First-principles data

crystal & space group & functional & direct absorption edge (α = 1 μm⁻¹) [eV] & theoretical absorption threshold measured from the band-gap energy [eV] & direct absorption edge (α = 10 μm⁻¹) [eV] & direct optical absorption coefficient α at λ = 589 nm [per μm] & ideal PCE at 0.5 μm absorber thickness (direct transitions only) [%] \\
\hline
NaCoPO4 & P21/c & r²SCAN+U shifted to the HSE06 gap & 5.12 & 0.07 & 5.37 & 0.00 & 0.0 \\
GaO & P4₁2₁2 & r²SCAN shifted to the HSE06 gap & 4.92 & 0.06 & 4.97 & 0.00 & 0.0 \\
C₁₆H₁₆Cl₂O₂Sn & Cc & r²SCAN+rVV10 shifted to the HSE06 gap & 5.20 & 0.01 & 5.68 & 0.00 & 0.0 \\
K2SiO3 & Cmce & r²SCAN shifted to the HSE06 gap & 6.49 & 0.42 & 7.82 & 0.00 & 0.0 \\
Cs₂AgNbS₄ & Fddd & r²SCAN+rVV10 shifted to the HSE06 gap & 2.97 & 0.18 & 3.46 & 0.00 & 4.6 \\
NaCuCl₃ & P1̄ & r²SCAN+rVV10 shifted to the HSE06 gap & 2.94 & 0.01 & 3.10 & 0.00 & 5.0 \\
Ba2Sc2O5 & Pbam & r²SCAN shifted to the HSE06 gap & 4.77 & 0.60 & 5.53 & 0.00 & 0.0 \\
CsRb₂TeF & P4/mmm & r²SCAN+rVV10 shifted to the HSE06 gap & 3.09 & 0.13 & 3.68 & 0.00 & 4.0 \\
Fr₂TcF₇ & C2/c & r²SCAN shifted to the HSE06 gap & 6.03 & 2.16 & 6.44 & 0.00 & 0.0 \\
C₆H₁₁O₅N & P1 & r²SCAN+rVV10 shifted to the HSE06 gap & 6.75 & 0.15 & 7.50 & 0.00 & 0.0 \\
C₁₆H₁₆N₂O₄Se & C2/c & r²SCAN+rVV10 shifted to the HSE06 gap & 3.29 & 0.53 & 3.32 & 0.00 & 2.8 \\
KTl(BH₄)₂ & R3̄m & r²SCAN shifted to the HSE06 gap + spin-orbit coupling & 5.24 & 0.15 & 5.53 & 0.00 & 0.0 \\
KHgInCl₆ & P3̄1c & r²SCAN+rVV10 shifted to the HSE06 gap & 4.60 & 0.41 & 5.16 & 0.00 & 0.0 \\
Na₄Y₃VO₈ & C2/m & r²SCAN+U shifted to the HSE06 gap & 5.04 & 1.85 & 5.14 & 0.00 & 0.1 \\
Na₃TaF₈ & C2/c & r²SCAN shifted to the HSE06 gap & 7.58 & 0.33 & 8.35 & 0.00 & 0.0 \\
KLiS₂O₇ & P1̄ & r²SCAN shifted to the HSE06 gap & 8.81 & 1.05 & 9.50 & 0.00 & 0.0 \\
Rb₃BaZn₂F₉ & P3̄m1 & r²SCAN shifted to the HSE06 gap & 7.78 & 1.10 & 8.53 & 0.00 & 0.0 \\
Ba₄PbSe₅ & I4 & r²SCAN shifted to the HSE06 gap + spin-orbit coupling & 2.83 & 0.14 & 2.83 & 0.00 & 6.3 \\
NH₄NbO(C₂O₄)₂·4H₂O & P2₁/m & r²SCAN+rVV10 shifted to the HSE06 gap & 5.27 & 0.08 & 6.12 & 0.00 & 0.0 \\
RbK₂AsBr₆ & R3 & r²SCAN+rVV10 shifted to the HSE06 gap & 3.99 & 0.06 & 4.04 & 0.00 & 0.0 \\
C₁₄H₁₉BO₄ & P2₁ & r²SCAN+rVV10 shifted to the HSE06 gap & 4.96 & 0.00 & 5.07 & 0.00 & 0.0 \\
sanguite (KCuCl3) & P21/c & r²SCAN+rVV10 shifted to the HSE06 gap & 3.00 & 0.07 & 3.01 & 0.00 & 3.6 \\
BaSr₂CrO₅ & I4/mcm & r²SCAN+U shifted to the HSE06 gap & 3.35 & 0.14 & 3.47 & 0.00 & 1.2 \\
KCd4V3O12 & Cc & r²SCAN shifted to the HSE06 gap & 4.26 & 0.30 & 4.63 & 0.00 & 0.0 \\